DFT results

r²SCAN predicts that an H atom (neighbours Ga at 1.55 Å (which has 3 O), Ga at 2.00 Å (4 O); nearest O at 2.24 and 2.72 Å) at an O vacancy holding one H (charge 0; as H on metal; the missing O was bonded to 3 Ga; nearest metals Ga at 1.9 Å, Ga at 1.9 Å, Ga at 2.5 Å, Ga at 3.3 Å and Ga at 3.3 Å) in a-In–Ga–Zn–O with cation ratio In:Ga:Zn = 1:3:2 (remark: not checked against measurements; a learned potential made the glass; this form is never the stable one in HSE06) has a ¹H isotropic hyperfine coupling constant of 5.6 MHz, a principal hyperfine parameter Aii of ¹H (smallest in magnitude) of 4.0 MHz, an A_mid(¹H) (hyperfine principal value of intermediate magnitude) of 4.9 MHz and a principal value of A(¹H) with the largest magnitude of 7.9 MHz.